First-principles data

| Formula | Symmetry | Case | Method | Remark | Surface formation energy [J m-2] |
|---|---|---|---|---|---|
| Ca8PtIn2 | C2/m | (001) surface, 13.5 Å film | HSE06 hybrid DFT | doubtful: it includes the strain energy of another functional's geometry | 0.7 |
| Ir8Pt | I4/mmm | (101) surface, 10.4 Å film | r2SCAN meta-GGA | - | 3.0 |
| GaLa3O | C2/m, No. 12 | (110) surface, d_slab = 12.4 Å | r2SCAN meta-GGA | - | 0.9 |
| Rh3Pu | Pm-3m, No. 221 | (111) surface, d_slab = 6.8 Å | HISS | doubtful: it includes the strain energy of another functional's geometry | 0.7 |
| Ni2MgP2 | I4/mmm, No. 139 | (100) surface, d_slab = 5.7 Å | DFT-LDA | doubtful: it includes the strain energy of another functional's geometry | 1.3 |
| Ag2BaSiS2Te2 | C2, No. 5 | (100) surface, d_slab = 10.7 Å | HSE06 hybrid DFT | - | 0.2 |
| Bi4AuPd | P21/c, No. 14 | (010) surface, d_slab = 3.4 Å | HSE06 hybrid DFT | doubtful: it includes the strain energy of another functional's geometry | 0.4 |
| In2Rh | Fm-3m, No. 225 | (110) surface, d_slab = 11.1 Å | PET-MAD-S 1.6 (machine-learned potential) | - | 1.0 |
| Pb2CdTe3 | Immm | (001) surface, 6.6 Å film | HISS | doubtful: it includes the strain energy of another functional's geometry | 0.5 |
| La2Sr | P-3m1, No. 164 | (10-10) surface, d_slab = 9.8 Å | r2SCAN meta-GGA | - | 0.6 |
| Pd4Fe | I4/m, No. 87 | (110) surface, d_slab = 4.3 Å | DFT (PBEsol) | - | 2.1 |
| TaNbNi | Fmmm | (110) surface, 6.3 Å film | HSE12s | doubtful: it includes the strain energy of another functional's geometry | 2.8 |
| ordered Hg0.6Zn0.4Se0.4Te0.6 | Cm, No. 8 | (010) surface, d_slab = 8.7 Å | PET-OMAD-S (machine-learned potential) | - | 0.2 |
| FeMn2B2 | P4/mbm, No. 127 | (101) surface, d_slab = 6.4 Å | DFT (PBEsol) | - | 3.5 |
| BaSn5Te6 | C2/m | (010) surface, 20.4 Å film | SevenNet-0 (machine-learned potential) | - | 0.2 |
| Cu4Pd5W | P4/mmm, No. 123 | (110) surface, d_slab = 7.9 Å | optB88-vdW | doubtful: it includes the strain energy of another functional's geometry | 1.9 |